The (100) surface of CaRh2GaSi (P4/nmm) (4.1 Å film) was studied in SOGGA (remark: doubtful: it includes the strain energy of another functional's geometry), where its specific surface energy equals 1.56 J/m².
Within r2SCAN, the (010) surface of Fe3CoNi6 (P21/m) (4.0 Å film) is found to have a specific surface energy of 2.17 J/m².
Within MS-PBEl, the (101) surface of Ti5Se4 (I4/m) (12.9 Å film) (remark: doubtful: it includes the strain energy of another functional's geometry) is found to have a specific surface energy of 1.33 J/m².
The (10-10) surface of Nb6FeAs2 (P-62m) (12.2 Å film) was studied in PBEsol, where its specific surface energy equals 1.93 J/m².
The (11-20) surface of Zr3MoAl2N2 (P3m1) (6.4 Å film) was studied in HSE06 (remark: doubtful: it includes the strain energy of another functional's geometry), where its specific surface energy equals 1.85 J/m².
Within PBEsol, the (001) surface of ZrNiGe (Pnma) (7.3 Å film) is found to have a specific surface energy of 2.54 J/m².
The (10-10) surface of MgScPd4Ga2 (R-3m) (3.8 Å film) was studied in HSE06 (remark: doubtful: it includes the strain energy of another functional's geometry), where its specific surface energy equals 1.31 J/m².
Within HSEsol, the (11-20) surface of V4InGaC2 (P-6m2) (5.9 Å film) (remark: doubtful: it includes the strain energy of another functional's geometry) is found to have a specific surface energy of 2.71 J/m².
Within HSE06, the (010) surface of LaPTe (Pnma) (6.0 Å film) (remark: doubtful: it includes the strain energy of another functional's geometry) is found to have a specific surface energy of 0.95 J/m².
Within r²SCAN+rVV10, the (001) surface of BiAsS3 (Pnma) (6.5 Å film) is found to have a specific surface energy of 0.29 J/m².
Within MS-B86bl, the (001) surface of Sr2P (Fd-3m) (12.5 Å film) (remark: doubtful: it includes the strain energy of another functional's geometry) is found to have a specific surface energy of 0.38 J/m².
Within r2SCAN, the (10-10) surface of IrCu3 (P63/mmc) (9.0 Å film) is found to have a specific surface energy of 1.45 J/m².
The (010) surface of Ni2CuAl4 (Amm2) (6.9 Å film) was studied in r2SCAN, where its specific surface energy equals 2.03 J/m².
Within BEEF-vdW, the (10-11) surface of Ni3Sn4 (R-3m) (10.5 Å film) (remark: doubtful: it includes the strain energy of another functional's geometry) is found to have a specific surface energy of 0.87 J/m².
The (100) surface of FrGaP (Immm) (3.9 Å film) was studied in HSE06 (remark: doubtful: it includes the strain energy of another functional's geometry), where its specific surface energy equals 0.43 J/m².
The (010) surface of Rb2ZrCl4Br2 (C2/m) (3.6 Å film) was studied in HSE06, where its specific surface energy equals 0.08 J/m².
The (100) surface of HfTiB4 (I-4m2) (9.5 Å film) was studied in LDA (remark: doubtful: it includes the strain energy of another functional's geometry), where its specific surface energy equals 4.09 J/m².
Within r²SCAN+D3(BJ), the (001) surface of perovskite yttrium scandate (8.1 Å film) is found to have a specific surface energy of 1.78 J/m².
Within r2SCAN, the (100) surface of Li2PbGeSe4 (I-42m) (3.4 Å film) is found to have a specific surface energy of 0.38 J/m².
Within r2SCAN, the (10-10) surface of La2Rh3Zn (P63/mmc) (9.6 Å film) is found to have a specific surface energy of 1.30 J/m².
The (0001) surface of TaIr3 (R-3m) (11.1 Å film) was studied in HSE12s (remark: doubtful: it includes the strain energy of another functional's geometry), where its specific surface energy equals 3.09 J/m².
Within HSE06, the (100) surface of HfTa4C5 (tetratantalum hafnium pentacarbide) (I4/m) (10.6 Å film) (remark: doubtful: it includes the strain energy of another functional's geometry) is found to have a specific surface energy of 2.47 J/m².
Within r2SCAN, the (10-10) surface of Y6AlTe2 (P-62m) (14.2 Å film) is found to have a specific surface energy of 0.68 J/m².
The (100) surface of AuAsTe (C2/m) (11.8 Å film) was studied in HSE06 (remark: doubtful: it includes the strain energy of another functional's geometry), where its specific surface energy equals 0.25 J/m².